{"compound": "Mg₅OSn₂Sr", "space_group": "#8", "method": "PBEsol", "ΔEf [eV per atom]": -0.68}
{"compound": "CdMg₂O₄Sn", "space_group": "#44", "method": "GW (G0W0 from r2SCAN)", "computed electronic band gap [eV]": 1.81}